Calculated properties

ωB97X-D3(BJ) run on addition reaction MoO2Br2 + HI → MoO(OH)Br2I in the gas phase finished: Hirshfeld charge of the molybdenum atom in the product = 0.77 e
ωB97X-D3(BJ) run on addition reaction MoO2Br2 + H2O → MoO(OH)2Br2 in the gas phase finished: Hirshfeld charge of the molybdenum atom in the product = 0.88 e
ωB97X-D3(BJ) run on the gas-phase addition MoO2Br2 + BH3 → MoH(O)(BH2O)Br2 finished: Hirshfeld charge of the molybdenum atom in the product = 0.79 e, Hirshfeld charge of the boron atom in the product = 0.23 e
ωB97X-D3(BJ) run on gas-phase reaction MoOF4 + cyclo[NHSiH2NHSiH2] → MoO(NHSiH2NHSiH2F)F3, second reactant: a molecular model of a silazane ring of two Si; surface modeled: silicon nitride (remark: the new group bends back onto the metal, which a surface may not allow) finished: Hirshfeld charge of the molybdenum atom in the product = 1.00 e, Hirshfeld charge of the reaction-site Si atom in the product = 0.45 e